DFT results

The vacancy–lanthanum complex (Vac_O–La_Hf) in monoclinic hafnium oxide (charge +2, spin 1/2, on the O site with 3 Hf at a mean 2.08 Å, about C1 symmetry, nucleus: O with 3 Hf at 2.04 to 2.14 Å, 2.77 Å from the atom with the most spin) was studied in PBEsol on HSE06 geometries, where its isotropic ¹⁷O hyperfine coupling a equals -4.40 MHz, its axial ¹⁷O hyperfine coupling b (A∥ = a + 2b) equals -10.1 MHz, its quadrupole coupling eQVzz/h of ¹⁷O equals -0.95 MHz and its net spin on the atom (in its Voronoi cell) equals 0.065 electrons.
Scandium substituting for silicon in alpha-quartz silica (space group No. 154) (charge +1, spin 1, about C1 symmetry, nucleus: O with 1 Si at 1.67 Å and 1 Sc at 2.18 Å, 2.9 Å from the atom with the most spin) was studied in PBEsol on HSE06 geometries (remark: a lower, rearranged state exists), where its isotropic ¹⁷O hyperfine coupling a equals -11.6 MHz, its axial ¹⁷O hyperfine coupling b (A∥ = a + 2b) equals -42.1 MHz, its quadrupole coupling eQVzz/h of ¹⁷O equals -7.88 MHz and its net spin on the atom (in its Voronoi cell) equals 0.564 electrons.
Within HSE06, the hydrogen–zinc complex (H_i–Zn_Ga) in InGaZnO4 (IGZO) (space group No. 10) (Ga and Zn ordered in rows, charge +1, spin 1/2, about C1 symmetry, nucleus: O with 1 Ga at 1.94 Å and 2 Zn at 2.05 to 2.06 Å, with the most spin) is found to have an isotropic ¹⁷O hyperfine coupling a of -51.8 MHz, an axial ¹⁷O hyperfine coupling b (A∥ = a + 2b) of -114 MHz, a quadrupole coupling eQVzz/h of ¹⁷O of -11.4 MHz, a field-gradient asymmetry η of 0.26, a net spin on the atom (in its Voronoi cell) of 0.742 electrons and a net s spin on the atom (in its PAW sphere) of 0.012 electrons.
Within HSE06, carbon substituting for oxygen in alpha-alumina (charge -1, spin 1/2, about C2 symmetry, nucleus: O with 4 Al at 1.86 to 1.94 Å, 2.9 Å from the atom with the most spin, mean of 2 alike) is found to have an isotropic ¹⁷O hyperfine coupling a of -10.4 MHz, an axial ¹⁷O hyperfine coupling b (A∥ = a + 2b) of -2.60 MHz, a quadrupole coupling eQVzz/h of ¹⁷O of 2.23 MHz, a field-gradient asymmetry η of 0.68, a net spin on the atom (in its Voronoi cell) of 0.016 electrons and a net s spin on the atom (in its PAW sphere) of 0.001 electrons.